crystal, system, method, remark, harmonic vibrational wavenumber ν̃ [cm^-1]
low-cristobalite SiO2(101) (single-silanol coverage: 4.9 nm⁻²), "band of the O-H stretch of weakly hydrogen-bonded OH bonded to Si (the lower in wavenumber of 2 such; one mode per cell) at the reacting site after the step Sn-O-H* + HfCl4 → Sn-O-HfCl3* + HCl (earlier: SnCl4 binds at O-H and loses Cl as HCl, then H2O replaces the grafted group's Cl with OH, releasing HCl (three times)), 1.6 nm² cell", PBEsol, such values missed their lab check in r2SCAN+rVV10; the product may have lower forms, 3527